According to DFT (r2SCAN), CuFeIr2 (R-3m) has a magnetization M of 0.00 Bohr magnetons per atom.

At the r2SCAN+rVV10 level, Ga2Mn2S5 (P-3m1) shows a magnetization M of 0.00 Bohr magnetons per atom.

According to DFT (r2SCAN), Ti2NbMo (C2/m) has a magnetization M of 0.00 Bohr magnetons per atom.

According to DFT (r2SCAN), SnY5Zn2 (I4/mcm) has a magnetization M of 0.00 Bohr magnetons per atom.

According to r2SCAN+U, Cl6In3Np (P21/c) has a magnetization M of 0.40 Bohr magnetons per atom.

According to DFT (r2SCAN), FeRu5Sc6 (Immm) has a magnetization M of 0.00 Bohr magnetons per atom.

At the DFT (r2SCAN) level, Fe6V5Zn (Immm) shows a magnetization M of 0.52 Bohr magnetons per atom.

According to r2SCAN+rVV10, Nb3Te5 (P1) has a magnetization M of 0.00 Bohr magnetons per atom.